formula	symmetry	system	functional	remark	result
(010)-oriented orthorhombic Al<sub>3</sub>As<sub>2</sub>P surface	Imm2, no. 44	11.9 Å film	WC	-	E<sub>vac</sub> − E<sub>CBM</sub> 4.27 eV
triclinic Cd<sub>3</sub>Pb<sub>3</sub>S<sub>5</sub>Se	P1, no. 1	S<sub>Pb</sub><sup>0</sup> (site 1 of 3), 24-atom cell, from the pure elements	PET-OMAD-S (machine-learned potential)	-	formation energy 1.98 eV
tetragonal GeO<sub>8</sub>Si<sub>3</sub>	P-4, no. 81	-	r²SCAN	-	median energy of optical excitations 13.38 eV; energy of mixing ΔE<sub>mix</sub> (reference states: SiO<sub>2</sub> and GeO<sub>2</sub>, both in space group I-42d) 10.92 meV/atom
(010)-oriented monoclinic As<sub>2</sub>K surface	C2/m, no. 12	10.9 Å film	r²SCAN	-	IP 3.44 eV
(100)-oriented tetragonal H<sub>4</sub>NiRb<sub>2</sub> surface	I4/mmm, no. 139	8.8 Å film	r²SCAN	-	surface energy per unit area 0.26 J m-2
(110)-oriented cubic AgGaLaSc surface	F-43m, no. 216	7.6 Å film	r2SCAN+SOC	-	electronic DOS in a window of about ±0.2 eV centered on the Fermi energy 0.898 states/eV per atom
Zr3Pd2Al	P4/mmm	(110) surface, 8.5 Å film	HSE	-	electronic DOS in a window of about ±0.2 eV centered on the Fermi energy 0.915 states/eV per atom
monoclinic Ag<sub>2</sub>Cu<sub>3</sub>In	Cm, no. 8	-	DFT-LDA	-	electronic DOS in a window of about ±0.2 eV centered on the Fermi energy 0.302 states/eV per atom
Cs2PdH4	P42/mnm	(100) surface, 15.3 Å film	BEEF-vdW	-	IP 4.30 eV
WRu5Si4	P4/mmm	neutral Ru vacancy (8-fold site), 40-atom cell, from the pure elements	r²SCAN	-	formation energy 2.55 eV
orthorhombic O<sub>6</sub>Pd<sub>3</sub>Zn	Cmmm, no. 65	Zn<sub>i</sub><sup>0</sup>, 40-atom cell, from the pure elements	PET-OMat-S (machine-learned potential)	-	formation energy 0.70 eV
hexagonal Ag<sub>7</sub>Au<sub>4</sub>	P-6m2, no. 187	Cd<sub>Au</sub> (11-fold site), 1 in 16	GGA-PBEsol	-	substitution energy -0.14 eV
Pb3SeSTe	C2/c	-	r²SCAN	-	ΔH<sub>f</sub> -0.59 eV/atom
orthorhombic Bi<sub>4</sub>CdHf<sub>4</sub>Mg<sub>3</sub>	Amm2, no. 38	-	PET-OMat-S (machine-learned potential)	-	ΔH<sub>f</sub> -0.16 eV/atom
orthorhombic BiCaNa<sub>3</sub>Sb<sub>2</sub>Sr<sub>2</sub>	Amm2, no. 38	V<sub>Na</sub><sup>0</sup> (site 2 of 2), 36-atom cell	r2SCAN+rVV10	doubtful	total spin moment m<sub>s</sub> of the cell 0.222 μ_B; max. atomic spin moment m<sub>s</sub> 0.083 μ_B
orthorhombic Br<sub>3</sub>CsCuFr<sub>3</sub>	Amm2, no. 38	-	r²SCAN	-	θ<sub>D</sub> from the mean sound velocity 90.24 K
monoclinic FeMg<sub>2</sub>Se<sub>4</sub>Te<sub>4</sub>Zn<sub>5</sub>	Cm, no. 8	close pair	GGA-PBEsol	doubtful: the cells may differ in a second way, such as a distortion that only some of them made, so their differences needn't come from the stated change	pair interaction energy (negative = attractive) -0.038 eV
tetragonal AgPd<sub>2</sub>W	P4/mmm, no. 123	V<sub>Pd</sub><sup>0</sup>, 32-atom cell	GGA-PBEsol	-	electronic DOS in a window of about ±0.4 eV centered on the Fermi energy 0.553 states/eV per atom
cubic Ge<sub>6</sub>Ir<sub>7</sub>Ti<sub>4</sub>	Im-3m, no. 229	Ge<sub>Ir</sub><sup>0</sup> (6-fold site), 34-atom cell	r²SCAN	-	electronic DOS in a window of about ±0.4 eV centered on the Fermi energy 0.669 states/eV per atom
(010)-oriented monoclinic Cd<sub>3</sub>HgSeTe<sub>3</sub> surface	Cm, no. 8	6.8 Å film	HSE	-	IP 5.74 eV
monoclinic Cd<sub>3</sub>PbSSe<sub>3</sub>	Cm, no. 8	-	r²SCAN	-	mean interatomic distance between sulfur and its 3 nearest neighbouring atoms 2.637 angstrom; mean interatomic distance between selenium and its 3 nearest neighbouring atoms 2.665 angstrom
Y3PS2	P-3m1	-	GGA-PBEsol	-	average volume per atom 20.9 Å^3/atom
Hf2ZrS2Se4	C2/m	-	MACE-MPA-0+D3(BJ) (machine-learned potential)	-	bulk elastic modulus 35 GPa
orthorhombic Co<sub>3</sub>GeNiSi	Pmn2<sub>1</sub>, no. 31	-	r²SCAN	doubtful	bulk elastic modulus 203 GPa